DFT results

r²SCAN ΔSCF on r²SCAN+rVV10 geometries predicts that a surface Hf atom (bonded to 6 O and H; 1.9 Å below the adsorbate-free surface's top heavy atom; one of 2 alike) beside reacted B2H6 (rearranged) on hydroxylated monoclinic HfO2(-111) surface (2.3 terminal OH/nm², 2.3 bridging OH/nm²) (adsorbed at a surface density of 0.76 × 10¹⁴ per cm²) (remark: its lab check passed, but had no case like this; other products may be lower; less sure for a transition metal in a compound) has a XPS chemical shift of Hf 4f7/2 from the substrate component of 0.08 eV, a Hf 4f7/2 initial-state shift vs. the substrate line of 0.03 eV and a relaxation contribution to the Hf 4f7/2 chemical shift with respect to the substrate peak of 0.05 eV.